Calculated properties

With GGA-PBEsol, we obtain for a vanadium-for-Ga substitution in gallium nitride (substituted fraction x = 1/24) a substitution energy of 0.72 eV.